{"compound": "W_Ga accompanied by added H near the interface of an a-SiO2 layer on a-InGaZnO4 (model #2)", "system": "6.8 Å deep in a-InGaZnO4, measured from interface 1", "method": "HISS", "remark": "one site in one model; includes a wider rearrangement of the stack; an unsure charge correction; not checked against measurements", "energy required to remove the H atom to a free atom, with the Fermi level at the VBM of amorphous InGaZnO4 [eV]": 5.78, "H binding energy with E_F at midgap of a-InGaZnO4 (free-atom reference, positive = bound) [eV]": 4.01, "H binding energy with E_F at the conduction band edge of a-InGaZnO4 (free-atom reference, positive = bound) [eV]": 2.23}
{"compound": "V_N–H complex near the Al2O3/GaN(0001) interface", "system": "at a depth of 6.2 Å in GaN, measured from interface 2 between its N face (000-1) and Al2O3", "method": "r2SCAN", "remark": "one site in one model; the passivant doesn't stay bonded at the defect; not checked against measurements", "binding energy E_b referenced to an isolated H atom, positive for a bound state, with the defect charge unchanged at +2 [eV]": 3.36, "E_b vs. free H atom (E_F = E_V of GaN, positive when bound) [eV]": 3.19, "binding energy relative to an isolated H atom with the Fermi level at midgap of GaN (positive = bound) [eV]": 2.01}
{"compound": "Hf on Zn's site with added H near the interface of amorphous Al2O3 on amorphous InGaZn4O7", "system": "2.3 Å into the amorphous InGaZn4O7 from interface 1", "method": "HSE06", "remark": "one site in one model; its depth differs with its charge; not checked against measurements", "energy required to remove the H atom to a free atom, with the Fermi level at the VBM of amorphous InGaZn4O7 [eV]": 4.66, "H binding energy with E_F at midgap of a-InGaZn4O7 (free-atom reference, positive = bound) [eV]": 3.43}
{"compound": "C_O + H near the interface of amorphous Al2O3 on amorphous InGa3Zn2O8", "system": "1.0 Å deep in a-InGa3Zn2O8, measured from interface 1", "method": "HISS", "remark": "one site in one model; includes a wider rearrangement of the stack; the passivant doesn't stay bonded at the defect; not checked against measurements", "binding energy E_b referenced to an isolated H atom, positive for a bound state, with the defect charge unchanged at +1 [eV]": 2.78}